CoNi8Ir2 (space group C2/m); r²SCAN; electronic density of states at the Fermi level N(EF): 1.01 per eV per atom
BaMnH2Cl8 (space group C2/m); HSE; calculated Eg^dir: 2.07 eV
Li4BiMnO6 (space group C2); r2SCAN+U; volume per atom: 9.8 Å³/atom
YCuSnTe3 (space group P21/m); r2SCAN+rVV10; ΔEf: -0.75 eV per atom
Ba2Sr2P2O (space group I4/mmm); r2SCAN+rVV10; bulk modulus B0: 52 GPa
K5Mo4O14F (space group C2/c); r²SCAN; shortest Mo–O bond length: 1.74 Å; shortest Mo–F bond length: 2.22 Å; shortest K–O bond length: 2.65 Å; shortest K–F bond length: 2.74 Å
ScPd4CuGa2 (space group P4/mmm); r²SCAN; mean interband ε″ (800–2500 nm): 20
CdSbS2Cl (space group Pnma); r²SCAN; shortest Sb–S bond length: 2.47 Å; shortest Cd–Cl bond length: 2.60 Å; shortest Cd–S bond length: 2.63 Å
La2RhPdGe4 (space group Amm2); r²SCAN; C44: 52.0 GPa; C55: 48.2 GPa; C66: 33.2 GPa
perovskite-type LuRh3B; r²SCAN; real relative permittivity (n² − k²) at 633 nm: 14; dielectric loss factor ε″ at 633 nm wavelength: 27
ZrMn6Sn6 (space group P6/mmm); r²SCAN; C11: 138 GPa; C12: 31.9 GPa; C13: 31.4 GPa; C33: 165 GPa; C44: 50.5 GPa
AgMnF6 (space group P-1); r2SCAN+U; effective electron mass at 42° to the a direction: 1.9 mₑ; electron effective mass at 44° from the c axis: 2.8 mₑ; effective electron mass at 8° to the b* axis: 21 mₑ
CuAgZnAl (space group P4mm); r²SCAN; main component Vzz of the EFG tensor at Cu: 1.02 ×10²¹ V/m²; η of the EFG at Cu: 0.00; Cu NQCC (absolute value): 5.42 MHz; maximum copper nuclear quadrupole resonance (NQR) frequency: 2.71 MHz; main component Vzz of the EFG tensor at Ag: 1.36 ×10²¹ V/m²; η of the EFG at Ag: 0.00
TlCrTiCl6 (space group C2/c); r2SCAN+U+rVV10; volume per atom: 27.5 Å³/atom
La10Ge3P3 (space group P-62m); r²SCAN; ⟨q_Bader⟩(La): 1.16 e; ⟨q_Bader⟩(Ge): -1.88 e; ⟨q_Bader⟩(P): -1.82 e
Dy5Tc2O12 (space group C2/m); r2SCAN shifted to the HSE06 gap; long-wavelength limit of the optical refractive index n∞: 2.51; ion-clamped dielectric constant: 6.30; real refractive index (589 nm): 2.08; Δn(λ → ∞): 0.806; birefringence Δn at 589 nm: 0.375; threshold energy for direct absorption of 1 per micrometer: 1.31 eV